Calculated properties

CaMgPt₂ [P6₃/mmc, no. 194] was studied in r2SCAN, where its net magnetization equals 0.00 Bohr magnetons per atom. Experimentally, Co (phase not stated) has a saturation moment per atom of 1.72 μB (at absolute zero). Co [P4132] was studied in r2SCAN, where its net magnetization equals 1.81 Bohr magnetons per atom.